Computed values

[DD-RSH-CAM with spin-orbit coupling] TlICl [P2_1/c]: computed energy gap = 3.02 eV
[r2SCAN, of the electrons alone, at long wavelengths] K2(N3)I [P4/mbm]: refractive index = 1.661, n_max − n_min = 0.132
[DFT (r2SCAN)] Y2CdH2 [I4/mmm]: electrical resistivity at 300 K = 25.9 μΩ cm
[PBE, intrinsic part, bands filled at 300 K] LaIrGeO [P4/nmm], without: Ir: spin Hall conductivity in PBE = 19 ħ/e S/cm, spin Hall conductivity in PBE with the spin along its own flow = 10 ħ/e S/cm
[DFT (LDA)] CsAuZn2 [R-3m]: magnetic moment = 0.00 μ_B/atom
[DFT (LDA)] Sr2Pt [Pnma]: mass density = 6.33 g/cm³, electronic density of states at the Fermi level N(EF) = 0.30 per eV per atom
[hybrid DFT (HSE06)] YBiCu2S4 [P3m1]: computed energy gap = 1.37 eV
[DFT (r2SCAN)] MgAuSb [F-43m]: r2SCAN resistivity of a square wire of width 8 nm at 300 K = 89.0 μΩ cm